| compound | symmetry | case | theory | remark | result |
|---|---|---|---|---|---|
| ZrSi2 | Cmcm | C49 structure, axes c < a < b, in shear on (100) along [001], other stresses relaxed | r²SCAN | - | minimum acoustic wave modulus ρv_min² (7% shear strain) 64.9 GPa; minimum acoustic wave modulus ρv_min² (10.5% shear strain) 55.4 GPa |
| GeTe | R3m | polar rhombohedral structure, in biaxial tension in (10-10), equal strains in the plane, free along its normal | r²SCAN | - | lowest Christoffel eigenvalue ρv² over all propagation directions (4% biaxial strain) 0.3 GPa |
| AlAs (aluminium arsenide) | F-43m | compression ∥ [110], all other σij = 0 | r²SCAN | - | minimum Christoffel stiffness over all directions and polarizations (12% strain in compression) 3.1 GPa |
| SnO2 | P42/mnm | rutile-type structure, in tension along [110], other stresses relaxed | r²SCAN | - | ρv² of the slowest elastic wave at 7.5% elongation 32.7 GPa |
| BAs (boron monoarsenide) | F-43m | fully relaxed (001)[100] shear deformation | r²SCAN | - | minimum acoustic wave modulus ρv_min² (35% shear strain) 0.2 GPa |
| HfSi₂ (hafnium disilicide) | Cmcm | C49 phase (c < a < b setting), uniaxial tension along [010], lateral stresses relaxed | r²SCAN | - | ρv² of the slowest elastic wave at 17.5% elongation 22.3 GPa |
| CdTe (cadmium(II) telluride) | F-43m | (111) biaxial tension, equal in-plane strains, zero out-of-plane normal stress | r²SCAN | - | lowest Christoffel eigenvalue ρv² over all propagation directions (10% biaxial strain) 6.6 GPa; lowest Christoffel eigenvalue ρv² over all propagation directions (14% biaxial strain) 3.0 GPa |
| WC | P-6m2 | WC-type structure, in tension along [2-1-13], other stresses relaxed | r²SCAN | past the first instability in r2SCAN | ρv² of the slowest elastic wave at 15% elongation -133.1 GPa |
| ZrN (zirconium(III) nitride) | Fm-3m | strained along the (110) plane normal, no lateral cell relaxation | r²SCAN | past the first instability in r2SCAN | ρv² of the slowest elastic wave at 18% elongation 11.1 GPa; ρv² of the slowest elastic wave at 21% elongation -8.8 GPa |